Computed values

## CsCl-type TiFe, r2SCAN structure
r²SCAN + Boltzmann transport with a constant mean free path results
remark: not checked against measurements
orbital contribution to the transverse MR ratio (3-axis avg., B·λ = 100 T·nm): 0.61 %
orbital contribution to the transverse MR ratio (3-axis avg., B·λ = 1000 T·nm): 40 %
orbital Δρ/ρ (B ∥ I, three-axis average, Bℓ = 100 T nm): 0.038 %
orbital Δρ/ρ (B ∥ I, three-axis average, Bℓ = 1000 T nm): 0.76 %

## Pb at the Σ7 (321)[-111] symmetric tilt grain boundary in fcc Au, one solute atom per 0.95 nm²
RPBE results
remark: only its sign in r2SCAN was checked against measurements
Rice-Wang change in cleavage work per impurity atom (negative when embrittling), impurity left in place on cleavage: -0.49 eV

## beta-silicon nitride, Si-on-N antisite defect, on the N site with 3 Si neighbours at a mean 1.73 Å, net spin 1 μB at charge +2 and 0 μB at charge +1
HISS results
remark: such values missed their lab check
lattice relaxation energy in charge state +2, starting from the relaxed structure of charge state +1: 0.84 eV
S<sub>HR</sub> in charge state +2, from the geometry of charge state +1: 12
ħΩ (charge +2, +2/+1 configuration coordinate): 60 meV
lattice relaxation energy in charge state +1, starting from the relaxed structure of charge state +2: 1.01 eV
S<sub>HR</sub> in charge state +1, from the geometry of charge state +2: 13
ħΩ (charge +1, +2/+1 configuration coordinate): 71 meV

## zinc-blende ZnSe (F-43m), Ni-for-Zn substitution, with the pure elements as reservoirs
HSE06 hybrid DFT results
remark: a hybrid suits this metal reservoir poorly; not checked against measurements
defect formation energy E^f for a mid-gap Fermi level: 0.81 eV
thermodynamically stable charge state at E<sub>F</sub> = E<sub>VBM</sub> + E<sub>g</sub>/2: 0.00 e
E<sub>f</sub>(q = 0, E<sub>F</sub> = E<sub>VBM</sub>): 0.81 eV
E<sub>f</sub>(q = -1, E<sub>F</sub> = E<sub>VBM</sub>): 2.61 eV

## H(ads) on Ir(111) predosed with B to 21.3 atoms per nm², 1.03 nm² cell
optB88-vdW//rev-vdW-DF2 results
remark: the same calculation in rev-vdW-DF2 missed its lab check on clean surfaces; the surface itself rearranges; the search may have missed a lower arrangement of the layer
E<sub>f</sub> [reference species: H<sub>2</sub>(g)]: -0.98 eV
adsorption energy relative to that on the clean surface (positive = destabilized): -0.51 eV

## 2×1-reconstructed Si(100) with both atoms of each dimer terminated by one Cl apiece, reaction PH3 → PH2* + H* (opening one of the surface's Si-Si bonds), 1.18 nm² cell
r²SCAN+rVV10 results
newly formed P-Si bond length in the product: 2.27 Å
newly formed H-Si bond length in the product: 1.50 Å

## a-InGaO (In:Ga = 1:1), metal with a share of the trapped electrons at an O vacancy (charge 0)
r²SCAN ΔSCF results
remark: not checked against measurements; a learned potential made the glass; some sites may ionize in a larger cell; some sites aren't minima in HSE06; some sites include a lasting rearrangement of the glass
Ga 2p binding energy minus its mean value in the defect-free film (averaged over 14 Ga sites): -0.43 eV
min. ΔBE(Ga 2p) (14 Ga sites, vs. mean Ga BE of the defect-free film): -1.03 eV
highest Ga 2p core-level shift among 14 Ga sites, relative to the mean Ga 2p binding energy of the defect-free film: -0.13 eV
1σ of the Ga 2p CLS (N = 14 sites with Ga as that atom): 0.25 eV
ΔE<sub>B</sub>(Ga 2p) relative to the Ga average in the defect-free film (mean of the 11 sites coordinated to 3 O): -0.41 eV
ΔE<sub>B</sub>(Ga 2p) relative to the Ga average in the defect-free film (mean of the 3 sites coordinated to 4 O): -0.53 eV

## boron nitride (F-43m), inclusion of four hexagonally stacked layers on (111), both faces together, repeated every 52 Å
r2SCAN meta-GGA results
remark: not checked against measurements; a shift away from the gap comes only from the repetition
calculated decrease in band gap: 0.051 eV
valence band maximum relative to that of the perfect crystal: 0.084 eV
ΔE<sub>c</sub> relative to the perfect crystal (positive = higher in energy): 0.033 eV

## monoclinic hafnium oxide (P2<sub>1</sub>/c), N interstitial defect, net spin 0 μB at charge -1 and 1 μB at charge -2
r2SCAN meta-GGA results
remark: one charge is never the lowest (negative U)
mass-weighted displacement ΔQ between charge states -1 and -2: 6.10 amu^½ Å
maximum atomic displacement between charge states -1 and -2: 0.72 Å

## low-density amorphous InGaZnO<sub>4</sub> (5.24 g/cm³), Zn atom (with a share of the trapped electrons; neighbours O at 2.01, 2.18 and 2.45 Å; nearest metal Ga at 2.50 Å; 1.44 Å from the defect) at an O vacancy (charge 0; the missing O was bonded to 2 Ga and 1 Zn; nearest metals Zn at 1.4 Å, Ga at 1.7 Å, Ga at 2.8 Å, Ga at 3.6 Å and In at 3.7 Å)
r2SCAN meta-GGA results
remark: a learned potential made the glass
gain ΔN<sub>s</sub> in sphere-integrated s-state occupation, referenced to the same atom in the defect-free system: 0.06

## reaction Ni(CH2CHCH2)Cp(g) + 23 Al(CH3)2Cl(g) → NiAl3(s) + 17/2 AlCp(g) + 23/2 Al(CH3)Cl2(g) + 71/2 H2(g)
optB88-vdW//rev-vdW-DF2 results
remark: this method missed its lab check, putting depositions too far uphill
reaction energy (electronic): 25.65 eV
free energy change of the reaction at 200 °C, 1 bar of each gas: 6.75 eV
free energy change of the reaction at 300 °C, 1 bar of each gas: 4.00 eV
free energy change of the reaction at 400 °C, 1 bar of each gas: 1.17 eV

## gaseous ZnCl(OMe), name: chloro(methoxo)zinc
ωB97X-D3(BJ) results
Zn partial atomic charge (Hirshfeld): 0.61 e
Cl partial atomic charge (Hirshfeld): -0.29 e
methoxy group Hirshfeld charge q(OMe): -0.32 e

## the gas-phase dissociative ionization e⁻ + SnHCl → SnCl⁺ + H + 2 e⁻
r²SCAN-D4//ωB97X-D3(BJ) results
remark: not checked against measurements
0 K thermochemical threshold energy: 9.70 eV

## CCCHCHCHO* → CHCHCHCC* + O* on Cu(111)
r²SCAN+rVV10//rev-vdW-DF2 results
remark: not checked against measurements
surface reaction energy ΔE, each adsorbate in its own cell: 0.26 eV

## NH3 adsorbed on bare WC(0001), ending in W, coverage 1.14 per nm², intact
rev-vdW-DF2 results
remark: the same calculation in r2SCAN+rVV10 missed its lab check
ΔE<sub>ads</sub> (negative means binding): -1.25 eV

## amorphous SiO<sub>2</sub> surface with an OH density of 4.1 nm⁻², reaction O-H* + RuO4 → O-RuO3(OH)* at a full inhibitor layer of butanoic acid (bound by nPrCOOH + OH* → C4H7O2* + H2O; 3.4 per nm²), 1.45 nm² cell
rev-vdW-DF2//r²SCAN+rVV10 results
remark: not checked against measurements; one patch of a glass that a learned potential made; the slab has a lower form
energy of the adsorbed products relative to the separated reactants: 1.52 eV

## gaseous RhCl(CO)3, name: tricarbonylchlororhodium
ωB97M-V//ωB97X-D3(BJ) results
weight of C-centered 2p orbitals in the relaxed anion's excess-electron orbital: 30 %
weight of Rh-centered 4d orbitals in the relaxed anion's excess-electron orbital: 29 %
weight of O-centered 2p orbitals in the relaxed anion's excess-electron orbital: 13 %
weight of C-centered 2s orbitals in the relaxed anion's excess-electron orbital: 12 %
weight of Cl-centered 3p orbitals in the relaxed anion's excess-electron orbital: 9 %
fraction of the relaxed anion's excess-electron orbital outside the occupied free-atom shells: 7 %

## amorphous MoO<sub>3</sub> with 4.1 OH/nm² (model of the native oxide on Mo), MoO2Cl2 adsorbed on a full inhibitor layer of butylphosphonic acid (bound by BuPO3H2 + OH* → PC4H10O3* + H2O; 3.4 per nm²), less one molecule per cell,, 1.46 nm² cell, gas at 10 Pa
transition-state theory on optB88-vdW//r²SCAN+rVV10 results
remark: not checked against measurements; one patch of a glass that a learned potential made; the reference layer relaxed to a lower form; with estimated vibrations
base-10 logarithm of the equilibrium fractional coverage of the intact adsorbate at 400 °C, without reactions: -8.2

## t-phase HfO<sub>2</sub> (P42/nmc) with 6.25% Pr (cation-site basis) and 1.56% compensating O vacancies (O-site basis), stress-free, one quasi-random Hf30Pr2O63 cell
r2SCAN meta-GGA results
remark: the same calculation in r2SCAN+rVV10 missed its lab check; the tetragonal cell is distorted, and is tetragonal only on average; the cell is held, and may deform if free; linear only in small fields
direction-averaged clamped-strain static permittivity: 36.4
minimum principal value of the static relative permittivity tensor at fixed strain: 20.0
intermediate principal value of the clamped static dielectric tensor: 37.8
largest principal low-frequency dielectric constant, clamped (fixed strain): 51.5

## a-InGaZnO (In:Ga:Zn = 1:1:2), mean spectrum of 8 random O atoms, defect-free, quenched sample 2, 1 eV broadening, energy scale calibrated to ZnO's measured peak
LAK with a full core hole on r²SCAN geometries results
remark: such values missed their lab check; a learned potential made the glass
oxygen K-edge XAS onset (0.25 Mb cross-section threshold): 531.85 eV
centre of gravity of the oxygen K-edge X-ray absorption spectrum over 528–548 eV: 538.45 eV
X-ray energy at which the O K-edge absorption has its only peak: 534.3 eV

## layered hexagonal phase of AlN with a gadolinium cation fraction of 8.33%, constrained to stay flat, clamped to the wurtzite phase's (0001) plane at -3% biaxial strain, one quasi-random Al44Gd4N48 cell
r2SCAN meta-GGA results
remark: not checked against measurements
lattice constant a: 3.077 Å
unit-cell dimension along the c axis: 5.414 Å

## metal-ferroelectric-metal stack of (001)-oriented P4mm KNbO<sub>3</sub> and Pd(001) electrodes at zero bias, 17 cation planes thick, ending in KO, fcc Pd strained to fit the film, abrupt single-domain model
r²SCAN+rVV10 results
remark: not checked against measurements
lower principal misfit strain in the electrode fitted to the film (+ tensile, − compressive): 1.8 %
principal strain ε<sub>max</sub> of the electrode constrained to the film lattice (negative if compressive): 1.8 %

## gas-phase reaction [InH2(NEtMe)]2 → 2 InH2(NEtMe)
a collision-limit estimate on ωB97M-V//PBE0-D3(BJ) results
remark: not checked against measurements
upper-bound log10 k(p→∞) at 200 °C, with k in s⁻¹: -2.4
upper-bound log10 k(p→∞) at 300 °C, with k in s⁻¹: 1.5
upper-bound log10 k(p→∞) at 400 °C, with k in s⁻¹: 4.2

## gas-phase dissociative electron attachment e⁻ + BMe2I → BMe2⁻ + I
r²SCAN-D4//ωB97X-D3(BJ) results
remark: not checked against measurements
0 K thermochemical threshold energy: 3.74 eV

## a-GaZnO (Ga:Zn = 1:2), Ga atom (neighbours O at 1.81, 1.84, 1.86 and 1.88 Å; nearest metal Zn at 2.79 Å; 2.88 Å from the defect) at an O vacancy (charge +2; the missing O was bonded to 2 Ga and 2 Zn; nearest metals Zn at 1.6 Å, Zn at 2.1 Å, Ga at 2.4 Å, Ga at 2.9 Å and Zn at 3.1 Å)
r2SCAN meta-GGA results
remark: not checked against measurements; a learned potential made the glass; includes a lasting rearrangement of the glass; without the cell's charged background, about 0.2 eV higher per unit of positive charge; with the core hole its sign may differ
initial-state contribution to the Ga 1s binding energy shift from the average over Ga atoms in the defect-free film: 0.13 eV
initial-state ΔBE(Ga 1s) vs. the same atom without the defect: 0.36 eV

## a-GaZnO (Ga:Zn = 1:5), O atom (neighbours Ga at 1.91 Å (which has 4 O), Zn at 1.97 Å (4 O), Zn at 2.03 Å (4 O), Zn at 2.03 Å (4 O)), defect-free, quenched sample 1
LAK ΔSCF on r²SCAN geometries results
remark: not checked against measurements; a learned potential made the glass
O 1s XPS binding energy shift vs. the mean over O atoms in the defect-free film: 0.31 eV

## the reaction CH2C(O)CHC(CH)O* + O* → CH2C(O)CHC(C)O* + OH* on Mo(111)
harmonic transition-state theory on r²SCAN+rVV10//rev-vdW-DF2 results
remark: the same calculation in rev-vdW-DF2 missed its lab check on barriers
200 °C forward rate constant per site at unit coverages, log10(k/s⁻¹): 2.9
300 °C forward rate constant per site at unit coverages, log10(k/s⁻¹): 4.7
400 °C forward rate constant per site at unit coverages, log10(k/s⁻¹): 5.9
log10 of the reverse rate coefficient in s⁻¹ per surface site at 300 °C, for unit coverages of the reacting species: 2.2

## clean (-111) face of ZrO<sub>2</sub> in the monoclinic phase, surface Zr atom (bonded to 7 O; 1.4 Å below the surface's top heavy atom; one of 3 alike)
PBEsol ΔSCF on r²SCAN+rVV10 geometries results
remark: its lab check passed, but had no case like this; its calibration, in a metal, may not carry over; less sure for a transition metal in a compound
Zr 3d5/2 binding energy (referenced to the vacuum level, calibrated to one measured line): 186.21 eV

## gaseous SiH2Cl2⁺, doublet, cation of: dichlorosilane (DCS)
ωB97X-D3(BJ) results
center-to-ligand Si-H separation: 1.462 Å
center-to-ligand Si-Cl separation: 2.090 Å
Cl–Si–Cl valence angle: 78 deg
Cl–Si–H interatomic angle: 112 deg
H–Si–H valence angle: 122 deg

## clean Ru(0001) surface, reaction [C5H7N2]* + Ru(tmm)(CO)3 → [C5H7N2]Ru(tmm)(CO)2* + CO (Ru(tmm)(CO)3 = tricarbonyl(trimethylenemethane)ruthenium) at a full inhibitor layer of 1,3-dimethylimidazol-2-ylidene (bound by IMe → C5H7N2* + ½ H2; 3.8 per nm²), 1.57 nm² cell, gas at 10 Pa
transition-state theory on r²SCAN+rVV10 results
remark: not checked against measurements; from a constrained structure, not a true saddle; the final products' energy is unknown; with estimated vibrations
log10 of the net turnover frequency in s⁻¹ at 150 °C, neglecting competing reactions: -48.9
log10 of the net turnover frequency in s⁻¹ at 250 °C, neglecting competing reactions: -39.8
log10 of the net turnover frequency in s⁻¹ at 350 °C, neglecting competing reactions: -33.6

## wurtzite-type AlN(0001) capacitor with Ti-terminated TiN(111) electrodes at zero bias, 10 cation planes thick, rock-salt TiN strained to fit the film, abrupt single-domain model
TASK on r²SCAN+rVV10 geometries results
remark: not checked against measurements; sensitive to spin
E<sub>z</sub> in the film (+z along the out-of-plane polarization): 2.5 MV/cm

## vacant Ni site at the Si-terminated (101) facet of NiSi (structure type MnP), top atoms shifted to the lowest form found in the cut's own cell
r2SCAN meta-GGA results
remark: this method missed its lab check on pure metals' adatoms; a lower path may exist; may depend on the cell's size; this form of the face wouldn't be stable in equilibrium
energy barrier to migration parallel to [010]: 1.89 eV
barrier height for migration crosswise to [010]: 2.42 eV